At the r²SCAN level, Sc6Ga2O (scandium gallium oxide) (space group Fm-3m, cubic) shows a heat of formation of -1.06 eV/atom.